First-principles data

| Compound | Symmetry | Case | Method | Remark | TDE for any surviving defect [eV] | Displacement threshold Td for generating any Frenkel pair [eV] |
|---|---|---|---|---|---|---|
| BN (boron nitride) | No. 216 | PKA on the N sublattice, 184-atom simulation box at 0 K, 4 bonded B neighbours, impulse along [-0.08 -1 -0.75] at 33° to the direction towards one of them, N atom 2.5 Å forward along the recoil axis and 0.4 Å off it | r2SCAN molecular dynamics | not checked against measurements | 31.1 | 31.1 |